| Compound | Symmetry | System | Functional | Remark | Result |
|---|---|---|---|---|---|
| Au | No. 225 | $\mathrm{V_{Au}}$ migration, host-atom diffusion | optB86b-vdW on r2SCAN geometries | - | intrinsic diffusion activation energy (equilibrium vacancies) 1.19 eV |
| Al$_3$Ni$_2$ | No. 164 | germanium diffusion via vacancies, Al-site species + V_Al pair, chemical-potential range cut off by elemental precipitation or spontaneous vacancies, stability against other compounds not imposed | optB86b-vdW on r2SCAN geometries | the same calculation in r2SCAN missed its lab check; an upper bound; diffusion in real samples may be far faster | diffusion activation energy at the equilibrium vacancy concentration under Ni-rich conditions 2.46 eV; diffusion activation energy at the equilibrium vacancy concentration under Al-rich conditions 3.49 eV |
| B$_2$Zr | No. 191 | indium diffusion via vacancies, Zr-site species + V_Zr pair, chemical-potential range cut off by elemental precipitation or spontaneous vacancies, stability against other compounds not imposed | PBEsol on r2SCAN geometries | the same calculation in r2SCAN missed its lab check; may not be converged with the cell's size; diffusion in real samples may be far faster | diffusion activation energy at the equilibrium vacancy concentration under Zr-rich conditions 10.92 eV; diffusion activation energy at the equilibrium vacancy concentration under B-rich conditions 7.68 eV |
| NTa | No. 187 | beryllium diffusion via vacancies, Ta-site species + V_Ta pair, chemical-potential range cut off by elemental precipitation or spontaneous vacancies, stability against other compounds not imposed | optB86b-vdW on r2SCAN geometries | the same calculation in r2SCAN missed its lab check; a structure wasn't relaxed in its final electronic state; diffusion in real samples may be far faster | diffusion activation energy at the equilibrium vacancy concentration under Ta-rich conditions 5.29 eV; diffusion activation energy at the equilibrium vacancy concentration under N-rich conditions 2.63 eV |
| VN | P-6m2 | Rh migration by the vacancy mechanism, on N's site, paired with a vacancy of N, rich limits set by the pure elements or spontaneous vacancies, ignoring other compounds | RPBE on r2SCAN geometries | the same calculation in r2SCAN missed its lab check; may not be converged with the cell's size; an upper bound; diffusion in real samples may be far faster | diffusion activation energy at the equilibrium vacancy concentration under V-rich conditions 3.23 eV; diffusion activation energy at the equilibrium vacancy concentration under N-rich conditions 5.18 eV |
| Ir | No. 225 | antimony diffusion via vacancies, Ir-site substitutional–vacancy pair, vacancy also on the Ir site | RPBE on r2SCAN geometries | the same calculation in r2SCAN missed its lab check on differences between solutes | intrinsic diffusion activation energy (equilibrium vacancies) 3.40 eV; E$_a$ for diffusion at constant c$_v$ 1.92 eV |
| HfN | No. 225 | iron diffusion via vacancies, Hf-site species + V_Hf pair, chemical-potential range cut off by elemental precipitation or spontaneous vacancies, stability against other compounds not imposed | PBEsol on r2SCAN geometries | the same calculation in r2SCAN missed its lab check; diffusion in real samples may be far faster | diffusion activation energy at the equilibrium vacancy concentration under Hf-rich conditions 5.01 eV; diffusion activation energy at the equilibrium vacancy concentration under N-rich conditions 3.12 eV |
| Rh | No. 225 | bismuth diffusion via vacancies, Rh-site substitutional–vacancy pair, vacancy also on the Rh site | r²SCAN | this method missed its lab check on differences between solutes | intrinsic diffusion activation energy (equilibrium vacancies) 3.20 eV; E$_a$ for diffusion at constant c$_v$ 1.36 eV |
| Si$_2$Zr | No. 63 | magnesium diffusion via vacancies, substitutional on the Si site, bound to V_Si, lattice parameters c < a < b, chemical-potential bounds set by elemental phases or spontaneous vacancies, no competing compounds | optB86b-vdW on r2SCAN geometries | the same calculation in r2SCAN missed its lab check; diffusion in real samples may be far faster | diffusion activation energy at the equilibrium vacancy concentration under Zr-rich conditions 1.16 eV; diffusion activation energy at the equilibrium vacancy concentration under Si-rich conditions 2.17 eV |
| NiSi$_2$ | No. 225 | gallium diffusion via vacancies, Si-site species + V_Si pair, chemical-potential range cut off by elemental precipitation or spontaneous vacancies, stability against other compounds not imposed | r²SCAN | this method missed its lab check; an upper bound; diffusion in real samples may be far faster | diffusion activation energy at the equilibrium vacancy concentration under Ni-rich conditions 1.44 eV; diffusion activation energy at the equilibrium vacancy concentration under Si-rich conditions 1.61 eV |
| Al$_2$Au | No. 225 | palladium diffusion via vacancies, Al-site species + V_Al pair, chemical-potential range cut off by elemental precipitation or spontaneous vacancies, stability against other compounds not imposed | r²SCAN | this method missed its lab check; diffusion in real samples may be far faster | diffusion activation energy at the equilibrium vacancy concentration under Au-rich conditions 1.88 eV; diffusion activation energy at the equilibrium vacancy concentration under Al-rich conditions 2.61 eV |
| Al$_3$Ti | No. 139 | potassium diffusion via vacancies, Al-site species + V_Al pair, chemical-potential range cut off by elemental precipitation or spontaneous vacancies, stability against other compounds not imposed | PBEsol on r2SCAN geometries | the same calculation in r2SCAN missed its lab check; diffusion in real samples may be far faster | diffusion activation energy at the equilibrium vacancy concentration under Ti-rich conditions 2.80 eV; diffusion activation energy at the equilibrium vacancy concentration under Al-rich conditions 3.34 eV |
| NbSi2 | P6222 | Sc migration by the vacancy mechanism, on Nb's site, paired with a vacancy of Nb, rich limits set by the pure elements or spontaneous vacancies, ignoring other compounds | PBEsol on r2SCAN geometries | the same calculation in r2SCAN missed its lab check; an upper bound; diffusion in real samples may be far faster | diffusion activation energy at the equilibrium vacancy concentration under Nb-rich conditions 8.75 eV; diffusion activation energy at the equilibrium vacancy concentration under Si-rich conditions 6.78 eV |
| CHf | No. 225 | silicon diffusion via vacancies, Hf-site species + V_Hf pair, chemical-potential range cut off by elemental precipitation or spontaneous vacancies, stability against other compounds not imposed | optB86b-vdW on r2SCAN geometries | the same calculation in r2SCAN missed its lab check; a lower path may be missing; diffusion in real samples may be far faster | diffusion activation energy at the equilibrium vacancy concentration under Hf-rich conditions 10.55 eV; diffusion activation energy at the equilibrium vacancy concentration under C-rich conditions 9.13 eV |
| NTi | No. 225 | lanthanum diffusion via vacancies, Ti-site species + V_Ti pair, chemical-potential range cut off by elemental precipitation or spontaneous vacancies, stability against other compounds not imposed | r²SCAN | this method missed its lab check; diffusion in real samples may be far faster | diffusion activation energy at the equilibrium vacancy concentration under Ti-rich conditions 5.43 eV; diffusion activation energy at the equilibrium vacancy concentration under N-rich conditions 3.22 eV |
| Hf | No. 194 | titanium diffusion via vacancies, Hf-site substitutional–vacancy pair, vacancy also on the Hf site | PBEsol on r2SCAN geometries | the same calculation in r2SCAN missed its lab check on differences between solutes | intrinsic diffusion activation energy (equilibrium vacancies) 3.33 eV; E$_a$ for diffusion at constant c$_v$ 0.98 eV |